{"compound": "tetragonal Mn5FeNi4", "space_group": "P4/m", "method": "r2SCAN", "DOS near E_F (about ±0.4 eV) [states/eV per atom]": 0.395, "spin polarization near the Fermi level [%]": -21.96, "maximum site-projected spin moment [μB]": 3.776}
{"compound": "hexagonal Sc5As3", "space_group": "P6_3/mcm", "system": "neutral Sc vacancy (V_Sc) (8-fold site), supercell of 48 atoms", "method": "v2-sregTM", "DOS near E_F (about ±0.4 eV) [states/eV per atom]": 0.731}
{"compound": "tetragonal Sc4AuGa3", "space_group": "P4/mmm", "method": "HSE06", "DOS near E_F (about ±0.4 eV) [states/eV per atom]": 0.447}
{"compound": "HfV2H4", "space_group": "I41/a", "method": "r2SCAN+SOC", "DOS near E_F (about ±0.4 eV) [states/eV per atom]": 0.446}
{"compound": "tetragonal Ca2ScAg3", "space_group": "P4/mmm", "method": "MS-PBEl", "DOS near E_F (about ±0.4 eV) [states/eV per atom]": 0.684}
{"compound": "Pt5Pd", "space_group": "P4/mmm", "method": "r2SCAN", "DOS near E_F (about ±0.4 eV) [states/eV per atom]": 1.534}
{"compound": "orthorhombic Zr3NiO", "space_group": "Cmcm", "system": "Si replacing Ni (Si_Ni), 1 in every 6 substituted", "method": "N12", "DOS near E_F (about ±0.4 eV) [states/eV per atom]": 0.715}
{"compound": "ZrTi2VSi8", "space_group": "Amm2", "system": "neutral Si vacancy (next to 4 Si, 2 Ti and 2 V), 36-atom cell", "method": "r2SCAN", "DOS near E_F (about ±0.4 eV) [states/eV per atom]": 0.301}
{"compound": "MoSi2-type Au2Al", "space_group": "I4/mmm", "system": "Sb substituting for Al, 1 in 9", "method": "HSEsol", "DOS near E_F (about ±0.4 eV) [states/eV per atom]": 0.228}
{"compound": "rhombohedral Hf2Zr2Ti3N7", "space_group": "R3m", "method": "PBEsol", "DOS near E_F (about ±0.4 eV) [states/eV per atom]": 0.358}
{"compound": "tetragonal Ti2Al", "space_group": "I4/mmm", "method": "r2SCAN", "DOS near E_F (about ±0.4 eV) [states/eV per atom]": 0.762}
{"compound": "rhombohedral LaCo12B6", "space_group": "R-3m", "method": "MGGAC", "DOS near E_F (about ±0.4 eV) [states/eV per atom]": 0.582, "spin polarization near the Fermi level [%]": -28.16, "maximum site-projected spin moment [μB]": 1.447, "measured": "ordered moment 0.55 μB (for Co, 2 K, 18g site, conical structure, neutron diffraction)"}
{"compound": "hexagonal HfTa3C2", "space_group": "P6_3/mmc", "system": "neutral Hf vacancy (V_Hf), supercell of 48 atoms", "method": "HSE06", "DOS near E_F (about ±0.4 eV) [states/eV per atom]": 0.401}
{"compound": "Mg3NiIn3Ge2", "space_group": "P31m", "system": "neutral In vacancy, 27-atom cell", "method": "LDA", "DOS near E_F (about ±0.4 eV) [states/eV per atom]": 0.356}
{"compound": "RuCo4In2Ga", "space_group": "I4mm", "method": "PBEsol", "DOS near E_F (about ±0.4 eV) [states/eV per atom]": 0.929, "spin polarization near the Fermi level [%]": -20.49, "maximum site-projected spin moment [μB]": 1.257, "energy of mixing ΔE_mix (reference states: RuCo4Ga3 and RuCo4In3, both in space group P4/mmm) [meV/atom]": 39.52}
{"compound": "trigonal Hf3Zr3PdSb2", "space_group": "P31m", "method": "r2SCAN+rVV10", "DOS near E_F (about ±0.4 eV) [states/eV per atom]": 0.609}
{"compound": "CaAuAl", "space_group": "P31m", "system": "neutral Au-on-Ca antisite, 27-atom cell", "method": "vdW-DF3-opt1", "DOS near E_F (about ±0.4 eV) [states/eV per atom]": 0.513}
{"compound": "trigonal VTa4NbC6", "space_group": "P3m1", "system": "Ti replacing vanadium (Ti_V), 1 in every 4 substituted", "method": "PBEsol", "DOS near E_F (about ±0.4 eV) [states/eV per atom]": 0.340}
{"compound": "monoclinic Y3Co7Si2", "space_group": "C2/m", "system": "Al replacing Si (Al_Si), 1 in every 6 substituted", "method": "r2SCAN+rVV10", "DOS near E_F (about ±0.4 eV) [states/eV per atom]": 0.716, "spin polarization near the Fermi level [%]": -33.07, "total magnetization of the cell [μB]": 20.46, "maximum site-projected spin moment [μB]": 1.826}
{"compound": "trigonal AuCu7Sn8", "space_group": "P-3m1", "system": "neutral Cu vacancy (V_Cu) (site 4 of 4), supercell of 48 atoms", "method": "HSE06", "DOS near E_F (about ±0.4 eV) [states/eV per atom]": 0.289}
{"compound": "tetragonal ScHfN2", "space_group": "P4/mmm", "system": "Ti replacing Hf (Ti_Hf), 1 in every 8 substituted", "method": "r2SCAN", "DOS near E_F (about ±0.4 eV) [states/eV per atom]": 0.229}
{"compound": "trigonal Ir2RhGa6", "space_group": "P-3m1", "system": "neutral Ir vacancy (V_Ir), supercell of 36 atoms", "method": "r2SCAN", "DOS near E_F (about ±0.4 eV) [states/eV per atom]": 0.406}
{"compound": "Ti6Al2P", "space_group": "P-62m", "system": "neutral Ti vacancy (14-fold site), 54-atom cell", "method": "r2SCAN", "DOS near E_F (about ±0.4 eV) [states/eV per atom]": 0.872}
{"compound": "orthorhombic Ta2CN", "space_group": "Cmc2_1", "method": "r2SCAN+D3(BJ)-ATM", "DOS near E_F (about ±0.4 eV) [states/eV per atom]": 0.498}
{"compound": "rhombohedral MgCo4Ga3", "space_group": "R-3m", "method": "LDA", "DOS near E_F (about ±0.4 eV) [states/eV per atom]": 0.550}
{"compound": "trigonal HfGe2", "space_group": "P3_212", "system": "Zr replacing Hf (Zr_Hf), 1 in every 9 substituted", "method": "BEEF-vdW", "DOS near E_F (about ±0.4 eV) [states/eV per atom]": 0.378}
{"compound": "cubic CuS", "space_group": "F-43m", "method": "r2SCAN", "DOS near E_F (about ±0.4 eV) [states/eV per atom]": 0.753}
{"compound": "monoclinic Pt3Cu17AuZn3", "space_group": "C2", "method": "PBEsol", "DOS near E_F (about ±0.4 eV) [states/eV per atom]": 0.346}
{"compound": "tetragonal Pd5Au2Cu", "space_group": "I4/mmm", "method": "r2SCAN+SOC", "DOS near E_F (about ±0.4 eV) [states/eV per atom]": 0.967}
{"compound": "Hf4NbN5", "space_group": "I4/m", "system": "neutral Hf vacancy, 30-atom cell", "method": "HSE06", "DOS near E_F (about ±0.4 eV) [states/eV per atom]": 0.213}
{"compound": "orthorhombic HfSc5Rh4In6", "space_group": "Amm2", "method": "r2SCAN", "DOS near E_F (about ±0.4 eV) [states/eV per atom]": 0.558}
{"compound": "monoclinic Nb6C5", "space_group": "C2/m", "method": "SG4", "DOS near E_F (about ±0.4 eV) [states/eV per atom]": 0.352}